Simulation summary

crystal & system & functional & remark & Zn-F distance at the transition state (a bond that the reaction forms) [Å] & O-H distance at the transition state (a bond that the reaction forms, shorter of two) [Å] & O-H distance at the transition state (a bond that the reaction forms, longer of two) [Å] & F-H distance at the transition state (a bond that the reaction breaks) [Å] & O-H distance at the transition state (a bond that the reaction breaks) [Å] & lower bound on the transition state's imaginary frequency [cm-1] \\
\hline
fluorinated wurtzite ZnO(0001), with 5.6 bridging F per nm² & etch step *ZnF + *O + HF(g) + H2O(g) → *ZnF-F + *O-H + H2O(g), where F is shared with Zn and Zn (HF splitting its H-F bond over ZnF and O, with H2O as the proton's relay), at a site with one O that starts bonded to Zn at 1.94, Zn at 2.01, Zn at 2.04 and Zn at 2.05 Å, 1.08 nm² cell & r2SCAN+rVV10 & the polar slab has an unscreened field; the saddle covers only a later part of the step & 2.34 & 1.29 & 1.39 & 1.02 & 1.14 & 359 \\